Simulation summary

Compound & Method & Remark & Result \\
\hline
single Co adatom at an A step (with a square microfacet) of Al(111) & r2SCAN+rVV10 & the adatom is metastable, as it's lower once it enters or rearranges the surface & nearest-neighbor Al distance at the step foot 2.23 angstrom; Hirshfeld spin moment, absolute value, at the step's foot 0.00 Bohr magnetons \\
isolated F adatom on the bare AlN(10-10) surface & r2SCAN+rVV10 & - & adatom–Al bond length (shortest) at the lowest-barrier diffusion transition state 1.92 angstrom; perpendicular height at the transition state for the most favourable hop, referenced to the clean surface's highest atom 1.35 angstrom; Bader charge at the transition state of the lowest-barrier hop -0.92 e; unsigned Hirshfeld spin moment of the adatom in the transition state for the easiest hop 0.00 Bohr magnetons \\
lone molybdenum adatom on a pseudomorphic Al monolayer film on Ru(0001) & r2SCAN+rVV10 & functionals disagree on its spin; the added element's arrangement is assumed & shortest distance to an Al atom at the most stable adsorption site 2.55 angstrom; zad − z_top(clean) at the lowest-energy site 1.94 angstrom; unsigned Hirshfeld spin moment of the adatom in its ground-state adsorption site 2.95 Bohr magnetons \\
a single Al adatom on one layer of pseudomorphic Al on Cu(111) & r2SCAN+rVV10 & the adatom is metastable, as it's lower once it enters or rearranges the surface; the adatom is partly embedded, or the surface buckles under it; the added element's arrangement is assumed & shortest distance to an Al atom at the most stable adsorption site 2.55 angstrom; zad − z_top(clean) at the lowest-energy site 2.48 angstrom; unsigned Hirshfeld spin moment of the adatom in its ground-state adsorption site 0.00 Bohr magnetons \\